First-principles data

3C-SiC (space group F-43m), Be on Si's site, 3C polytype, charge -1, spin 1/2, about C3v symmetry, nucleus: Si with 4 C at 1.86 to 1.90 Å, 4.87 Å from the atom with the most spin, mean of 3 alike by PBEsol on HSE06 geometries (remark: the isotropic part lacks core polarization) → isotropic ²⁹Si hyperfine coupling a -5.02 MHz, axial ²⁹Si hyperfine coupling b (A∥ = a + 2b) -1.94 MHz
tetragonal hafnium silicate (HfSiO4) (space group I4_1/amd), hydrogen interstitial defect paired with aluminum at the silicon position (H_i–Al_Si), charge +1, spin 1/2, about C1 symmetry, nucleus: Si with 4 O at 1.62 to 1.63 Å, 3.43 Å from the atom with the most spin by DD-PBE0 on HSE06 geometries (remark: the isotropic part lacks core polarization) → isotropic ²⁹Si hyperfine coupling a 2.11 MHz, axial ²⁹Si hyperfine coupling b (A∥ = a + 2b) -0.36 MHz
silicon (Si), substitutional bismuth atom paired with a substitutional gold atom (BiSi–AuSi), charge -1, spin 1/2, about C1 symmetry, nucleus: Si with 3 Si at 2.32 to 2.36 Å and 1 Au at 2.38 Å, with the most spin by DD-PBE0 on HSE06 geometries (remark: the isotropic part lacks core polarization) → isotropic ²⁹Si hyperfine coupling a -90.7 MHz, axial ²⁹Si hyperfine coupling b (A∥ = a + 2b) -22.4 MHz
β-silicon nitride, technetium at the silicon position (TcSi), charge +2, spin 1/2, about Cs symmetry, nucleus: Si with 4 N at 1.70 to 1.81 Å, 3.09 Å from the atom with the most spin, mean of 2 alike by r2SCAN on HSE06 geometries (remark: the isotropic part lacks core polarization) → isotropic ²⁹Si hyperfine coupling a -22.2 MHz, axial ²⁹Si hyperfine coupling b (A∥ = a + 2b) -1.78 MHz
low quartz (silica), copper interstitial defect paired with tin at the silicon position (Cu_i–Sn_Si), charge +2, spin 1/2, about C1 symmetry, nucleus: Si with 4 O at 1.57 to 1.68 Å, 2.75 Å from the atom with the most spin by HSE06 (remark: the isotropic part lacks core polarization) → isotropic ²⁹Si hyperfine coupling a 3.32 MHz, axial ²⁹Si hyperfine coupling b (A∥ = a + 2b) -0.52 MHz